DFT results

Crystal	Method	Work of separation [J/m²]	Shortest distance across [Å]	Contact potential [eV]
Fm-3m Pt(110) on P4/mbm Nb3Si2(110)	r2SCAN+rVV10	5.94	2.26	0.906
TaNi₂(112) (I4/mmm)/gold(100) (Fm3̄m) interface, fit 3	r2SCAN+rVV10	3.62	2.56	-1.24